DFT results

H loss from (CH3)3CN* to give CH3C(CH2)(CH3)N* and H* on the Si-terminated (112) facet of tetragonal-phase MoSi2 already carrying 7.3 N adatoms per nm², in-plane cell area 1.24 nm² by harmonic transition-state theory on RPBE//rev-vdW-DF2 (remark: the surface itself rearranges; an adsorbed state may be short-lived; the layer has a lower arrangement that the search missed; may include a further rebuilding of the surface) → log10 of the forward rate constant in s⁻¹ at 200 °C -5.8, log10 of the forward rate constant in s⁻¹ at 300 °C -2.5, log10 of the forward rate constant in s⁻¹ at 400 °C -0.3
cleavage of Zr(CH3)* into Zr(CH2)* + H* on a D0₂₃ ZrAl3(110) slab terminated by Al by harmonic transition-state theory on r²SCAN+rVV10//rev-vdW-DF2 (remark: the same calculation in rev-vdW-DF2 missed its lab check on barriers; the barrier may be too low, as DFT didn't follow the whole path) → log10 of the forward rate constant in s⁻¹ at 200 °C 2.6, log10 of the forward rate constant in s⁻¹ at 300 °C 4.1, log10 of the forward rate constant in s⁻¹ at 400 °C 5.1, log10(k_rev/s⁻¹) at 300 °C, per site at unit coverages 6.9
chd* → cyclo[CH2CHCHCHCHCH]* + H* on Mo(110) at an I precoverage of 5.3 nm⁻², 1.12 nm² cell, chd: 1,3-cyclohexadiene by harmonic transition-state theory on r²SCAN+rVV10//rev-vdW-DF2 (remark: the same calculation in rev-vdW-DF2 missed its lab check on clean surfaces' barriers; the layer rearranges into a higher form than its reference, and a lower one may exist; may be too fast, as any rise to the separated fragments isn't counted) → log10 of the forward rate constant in s⁻¹ at 200 °C 11.9, log10 of the forward rate constant in s⁻¹ at 300 °C 12.2, log10 of the forward rate constant in s⁻¹ at 400 °C 12.4
reaction Al(N(CH3)2)2(dmap)* → Al(N(CH3)2)(dmap)* + N(CH3)2* on Al-terminated Ni2Al3(10-11), dmap: 1-dimethylamino-2-propoxide by harmonic transition-state theory on RPBE//rev-vdW-DF2 (remark: the barrier may be far too high, as the path may not begin at the reactant's lowest pose) → log10 of the forward rate constant in s⁻¹ at 200 °C -0.3, log10 of the forward rate constant in s⁻¹ at 300 °C 1.9, log10 of the forward rate constant in s⁻¹ at 400 °C 3.5, log10(k_rev/s⁻¹) at 300 °C, per site at unit coverages -3.7, log10 of the reactive sticking probability at 300 °C -9.8
reaction Ru(dmpd)2* → Ru(dmpd)* + dmpd* on Ru(0001) precovered with 3.8 NH per nm², 1.59 nm² cell, dmpd: 2,4-dimethylpentadienyl by harmonic transition-state theory on optB88-vdW//rev-vdW-DF2 (remark: the same calculation in rev-vdW-DF2 missed its lab check on clean surfaces' barriers; the path may rise further; only an estimate, as no saddle converged; may be too fast, as any rise to the separated fragments isn't counted) → log10 of the forward rate constant in s⁻¹ at 200 °C 8.0, log10 of the forward rate constant in s⁻¹ at 300 °C 8.7, log10 of the forward rate constant in s⁻¹ at 400 °C 9.2
dissociation of adsorbed cyclo[C(CH2CH3)(SiCl)CHCHCHCH] into adsorbed EtCp and SiCl on the Co/Si-terminated (110) surface of CoSi2 by harmonic transition-state theory on optB88-vdW//rev-vdW-DF2 (remark: the same calculation in rev-vdW-DF2 missed its lab check on barriers) → log10 of the forward rate constant in s⁻¹ at 200 °C 4.5, log10 of the forward rate constant in s⁻¹ at 300 °C 6.1, log10 of the forward rate constant in s⁻¹ at 400 °C 7.3, log10(k_rev/s⁻¹) at 300 °C, per site at unit coverages 4.0
breakdown of W(C2H4)Cl5 already adsorbed on tungsten (110) into WCl5* and C2H4* by harmonic transition-state theory on rev-vdW-DF2 (remark: this method missed its lab check on barriers; the path may rise further; only an estimate, as no saddle converged) → log10 of the forward rate constant in s⁻¹ at 200 °C 12.0, log10 of the forward rate constant in s⁻¹ at 300 °C 12.0, log10 of the forward rate constant in s⁻¹ at 400 °C 12.0, log10(k_rev/s⁻¹) at 300 °C, per site at unit coverages -19.7
elementary step *SiF2N(CH3)2 → *SiFN(CH3)2 + *F on the Si/Ti-terminated (131) facet of TiSi2 (C54 structure, a < b < c) by harmonic transition-state theory on rev-vdW-DF2 (remark: this method missed its lab check on barriers) → log10 of the forward rate constant in s⁻¹ at 200 °C 12.2, log10 of the forward rate constant in s⁻¹ at 300 °C 12.4, log10 of the forward rate constant in s⁻¹ at 400 °C 12.4, log10(k_rev/s⁻¹) at 300 °C, per site at unit coverages 7.8
step Al(N,N'-dimethylacetamidinate)(CH3)2* → Al(CH3)2* + N,N'-dimethylacetamidinate* on Co(0001), Me-amd: N,N'-dimethylacetamidinate by harmonic transition-state theory on rev-vdW-DF2 (remark: this method missed its lab check on barriers) → log10 of the forward rate constant in s⁻¹ at 200 °C 10.4, log10 of the forward rate constant in s⁻¹ at 300 °C 10.9, log10 of the forward rate constant in s⁻¹ at 400 °C 11.3, log10(k_rev/s⁻¹) at 300 °C, per site at unit coverages 11.8, log10 of the reactive sticking probability at 300 °C 0.0
dissociation step *Co(CO)(NO) → *Co(NO) + *CO on the (110) facet of CoAl terminated by both Al and Co by harmonic transition-state theory on r²SCAN+rVV10//rev-vdW-DF2 (remark: the same calculation in rev-vdW-DF2 missed its lab check on barriers; a ligand is bound by another atom than usual; the energy of spin polarization is rev-vdW-DF2's; the slab's lower magnetic state isn't used) → log10 of the forward rate constant in s⁻¹ at 200 °C 9.0, log10 of the forward rate constant in s⁻¹ at 300 °C 9.9, log10 of the forward rate constant in s⁻¹ at 400 °C 10.6
surface reaction TaBr5* + Al* ⟶ TaBr4* + AlBr* over Al-terminated Al3Ta(110) with 17.2 nm⁻² of preadsorbed Al, in-plane cell area 1.4 nm² by harmonic transition-state theory on RPBE//rev-vdW-DF2 (remark: the saddle has no imaginary mode on a rigid slab; may be too fast, as any rise to the separated fragments isn't counted) → log10 of the site-normalized forward rate constant in s⁻¹ at unit coverages, 200 °C 8.1, log10 of the site-normalized forward rate constant in s⁻¹ at unit coverages, 300 °C 8.8, log10 of the site-normalized forward rate constant in s⁻¹ at unit coverages, 400 °C 9.3
surface reaction of acac ligands with adsorbed NH3 to adsorbed Hacac and NH2 on Ir(100), Hacac: acetylacetone (enol), acac: acetylacetonate by harmonic transition-state theory on optB88-vdW//rev-vdW-DF2 (remark: the same calculation in rev-vdW-DF2 missed its lab check on barriers) → log10 of the site-normalized forward rate constant in s⁻¹ at unit coverages, 200 °C 1.9, log10 of the site-normalized forward rate constant in s⁻¹ at unit coverages, 300 °C 3.6, log10 of the site-normalized forward rate constant in s⁻¹ at unit coverages, 400 °C 4.9, log10(k_rev/s⁻¹) at 300 °C, per site at unit coverages 3.6